DFT results

When Au$_2$P$_2$Se$_3$S (Cm) is calculated with HSE06+D3(BJ) (remark: doubtful: it includes the strain energy of another functional's geometry), the heat of formation is -0.01 eV/atom.
We ran r2SCAN on Ti$_4$WRu$_3$ (I4/mmm) and found that its heat of formation is -0.58 eV/atom.
When AlPTeSe$_3$ (P1) is calculated with OFR2, the heat of formation is -0.31 eV/atom.
When Ti$_2$NbSb (P4/mmm) is calculated with optB88-vdW, the heat of formation is -0.28 eV/atom.